Calculations on RbCaCO3F in P-6m2 with PBEsol yield a formation energy from the elements of -2.49 eV atom⁻¹. With vdW-DF3-opt2, we obtain for MgHg2Zn2Se5 in I-4m2 (remark: doubtful: the gap is so narrow that the bands may be crossed or inverted) a calculated lowest direct band-gap energy E_dir of 0.071 eV. Calculations on HfO2 in Pbcn with r2SCAN+D3(BJ)-ATM (remark: doubtful: it includes the strain energy of another functional's geometry) yield a formation energy from the elements of -3.80 eV atom⁻¹. In the lab, HfO2 (phase not stated) shows a formation enthalpy of -271 kcal/mol (298 K). With HSE12s, we obtain for Zr2Nb2CoIrSi4 in C222 a total magnetic moment per atom of 0.36 μB/atom. With SevenNet-0 (machine-learned potential), we obtain for BaKAuF6 in C2 an atomic volume of 20.6 Å³/atom. Calculations on LiLuS2 in I41/amd with LDA yield a reciprocal of the direction-averaged inverse hole effective mass of 0.487 mₑ. Calculations on TiMo2Ga in P4/mmm with HSE06 (remark: doubtful: it includes the strain energy of another functional's geometry) yield a formation energy from the elements of -0.19 eV atom⁻¹. Calculations on Li2LaGaO4 in I-42m with HSEsol (remark: without LO-TO splitting) yield a highest phonon wavenumber at q = 0 (without LO–TO splitting) of 646 1/cm. With PBEsol, we obtain for TiZnBi in I4/mmm a D(E) averaged from about 0.2 eV below to about 0.2 eV above EF of 0.650 states/eV per atom. Calculations on La2RhC in Immm with r2SCAN yield a formation energy from the elements of -0.40 eV atom⁻¹. Calculations on NaGeP in P63mc with r2SCAN yield an atomic volume of 21.5 Å³/atom. With HSE06+BSE, we obtain for CsLuScF7 in Amm2 (remark: doubtful) a binding energy of the first direct exciton of 2.802 eV, a lowest bright exciton energy of 5.996 eV and a refractive index at 589 nm including excitonic effects of 1.595.